First-principles data

- L12 Fe3Ni: PET-OMat-S (machine-learned potential) shear modulus (VRH average) 67.61 GPa, E_Hill 167.5 GPa, c11 132.1 GPa, c12 94.21 GPa, c44 146.6 GPa, Voigt-Reuss-Hill Poisson ratio ν_VRH 0.239
- MgB2TiO6 (space group R-3): MACE-MPA-0 (machine-learned potential) shear modulus (VRH average) 85.51 GPa, E_Hill 215.2 GPa, c11 335.0 GPa, c12 102.9 GPa, c13 68.53 GPa, c33 221.4 GPa
- SiMoN2 (space group P3m1): PET-OMat-S (machine-learned potential) shear modulus (VRH average) 123.3 GPa, E_Hill 315.3 GPa, c11 452.6 GPa, c12 223.7 GPa, c13 99.77 GPa, c33 411.3 GPa
- ZnS (space group P63/mmc): MACE-MPA-0 (machine-learned potential) shear modulus (VRH average) 16.54 GPa, E_Hill 46.83 GPa, ΔE relative to P63mc (form 1) 319.4 meV atom⁻¹; vs measured: ZnS (phase not stated): Young's modulus = 75 GPa (single crystal); ZnS (sphalerite, F-43m): shear modulus = 32.3 GPa (isotropic polycrystal average)
- ordered AlSe0.5S0.5 (space group Pmn21): PET-MAD-S 1.6 (machine-learned potential) shear modulus (VRH average) 18.61 GPa, E_Hill 48.02 GPa, Voigt-Reuss-Hill Poisson ratio ν_VRH 0.290, isotropic aggregate VP 4.760 km/s, transverse wave speed cT in a polycrystalline solid 2.589 km/s, Debye temperature from elastic wave velocities 295.4 K
- YSc2InN4 (space group P4/mmm): LDA shear modulus (VRH average) 130.8 GPa, E_Hill 322.9 GPa, c11 381.7 GPa, c12 93.30 GPa, c13 123.2 GPa, c33 379.7 GPa
- K5PS4Cl2 (space group Amm2): PET-OMAD-S (machine-learned potential) shear modulus (VRH average) 8.18 GPa, E_Hill 20.65 GPa, Voigt-Reuss-Hill Poisson ratio ν_VRH 0.263, isotropic aggregate VP 3.599 km/s, transverse wave speed cT in a polycrystalline solid 2.042 km/s, Debye temperature from elastic wave velocities 217.5 K
- Ta4CrC5 (space group R-3m): PET-OMat-S (machine-learned potential) shear modulus (VRH average) 173.4 GPa, E_Hill 430.6 GPa, c11 515.4 GPa, c12 165.4 GPa, c13 180.0 GPa, c33 428.4 GPa
- V2TaMoP4 (space group P-6m2): MACE-MPA-0 (machine-learned potential) shear modulus (VRH average) 128.3 GPa, E_Hill 320.2 GPa, c11 339.6 GPa, c12 126.5 GPa, c13 147.4 GPa, c33 392.3 GPa
- AlB4P5 (space group Cm): PET-OMat-S (machine-learned potential) shear modulus (VRH average) 103.2 GPa, E_Hill 243.5 GPa, Voigt-Reuss-Hill Poisson ratio ν_VRH 0.180, Vickers hardness (empirical model) 15.58 GPa, isotropic aggregate VP 9.701 km/s, transverse wave speed cT in a polycrystalline solid 6.062 km/s
- ordered CuAl0.75Ga0.25O2 (space group P-3m1): MACE-MPA-0 (machine-learned potential) shear modulus (VRH average) 68.76 GPa, E_Hill 180.3 GPa, c11 252.7 GPa, c12 82.73 GPa, c13 86.55 GPa, c33 464.6 GPa
- ordered Na1.5Li0.5ZnS2 (space group Imm2): MACE-MPA-0 (machine-learned potential) shear modulus (VRH average) 12.92 GPa, E_Hill 33.78 GPa, Voigt-Reuss-Hill Poisson ratio ν_VRH 0.307, isotropic aggregate VP 4.199 km/s, transverse wave speed cT in a polycrystalline solid 2.217 km/s, Debye temperature from elastic wave velocities 266.8 K
- InGaAlAs3 (space group Imm2): PBE shear modulus (VRH average) 33.94 GPa, E_Hill 85.26 GPa, Voigt-Reuss-Hill Poisson ratio ν_VRH 0.256, Vickers hardness (empirical model) 5.124 GPa, isotropic aggregate VP 4.677 km/s
- tetragonal WO3 (space group P4/nmm): BLYP shear modulus (VRH average) 81.13 GPa, E_Hill 203.5 GPa, relative energy vs. the P6/mmm polymorph -40.27 meV atom⁻¹, Voigt-Reuss-Hill Poisson ratio ν_VRH 0.254, isotropic aggregate VP 6.121 km/s
- B1 YN: PBEsol shear modulus (VRH average) 130.5 GPa, E_Hill 312.6 GPa, c11 353.1 GPa, c12 81.95 GPa, c44 127.3 GPa, Voigt-Reuss-Hill Poisson ratio ν_VRH 0.198
- Co3PdPt2 (space group P3m1): MACE-MPA-0 (machine-learned potential) shear modulus (VRH average) 84.29 GPa, E_Hill 223.2 GPa, c11 358.5 GPa, c12 157.3 GPa, c13 133.6 GPa, c33 341.8 GPa